Calculated properties

rock-salt baria by MS2 -> zone-center TO phonon frequency 62.4 cm-1 [measured: zone-centre TO phonon = 146 cm⁻¹]
tarapacaite (dipotassium chromate) by r2SCAN0 (remark: the highest polar mode's) -> zone-center TO phonon frequency 1021 cm-1